Calculated properties

compound  space group  case  functional  remark  result  measured
scandium gallium aluminum antimonide Sc₃GaAlSb₅  Imm2, #44  -  OFR2  doubtful: it includes the strain energy of another functional's geometry  enthalpy of formation -0.3 eV per atom  -
stannite Cu₂ZnSiTe₄  I4̄2m, #121  +2.4% (001) biaxial strain  HSE06  -  length of lattice vector a 6.137 Å; cell length c 11.66 Å; mass per unit volume 5.530 g/cm³; mean nearest-neighbor separation 2.585 Å; shortest Zn–neighbor distance in the first coordination shell 2.723 Å; maximum first-shell Zn–neighbour separation r_max 2.723 Å  unstrained Cu2ZnSiTe4 (stannite, I-42m): density 5.77 g/cm³ (300 K, X-ray); unstrained Cu2ZnSiTe4 (tetragonal, I-42m): a = 5.98, c = 11.78 Å
SrCoGaO6  P-31m  -  PET-OMat-S (machine-learned potential)  -  polycrystalline transverse sound velocity 2.091 km/s; Debye temperature ΘD from the average sound velocity 296.7 K  -
DyInCu₃Au intermetallic  R3m, #160  -  MACE-MPA-0 (machine-learned potential)  -  bulk modulus B0 100 GPa  -